DFT results

rhombohedral In₄GaAs₂Sb₃(112̄0) slab (R3m), 6.8 Å thick by revPBE+D3(BJ) => VBM depth below vacuum 4.70 eV
monoclinic Hf₅C₂N₃ (C2/m) by r2SCAN => density of states within about 0.4 eV of the Fermi energy 0.212 states/eV per atom